Simulation summary

Task: estimate the DD-PBE0 on HSE06 geometries result for the P_N-Fe_Ga associate in wurtzite gallium nitride (P63mc, No. 186) (charge -1, spin 2, about Cs symmetry, nucleus: Ga with 4 N at 1.90 to 1.96 Å, 3.22 Å from the atom with the most spin, mean of 2 alike).
Answer: ⁶⁹Ga quadrupole coupling constant -12.7 MHz and Voronoi spin population of the atom 0.007 electrons

Task: estimate the HSE06 result for the V_Ga-In_Ga associate in β-gallium oxide (C2/m, No. 12) (charge -1, spin 1, on the Ga site with 4 O at a mean 1.84 Å and the Ga site with 6 O at a mean 2.00 Å, about Cs symmetry, nucleus: Ga with 6 O at 1.91 to 2.09 Å, 1.98 Å from the atom with the most spin, mean of 2 alike).
Answer: ⁶⁹Ga quadrupole coupling constant 12.3 MHz, ηQ 0.18, Voronoi spin population of the atom -0.006 electrons, s-orbital spin population in the atom's PAW sphere -0.005 electrons, p-projected spin magnetization within the atom's PAW sphere -0.007 electrons and atomic d spin population ρd (PAW sphere) 0.002 electrons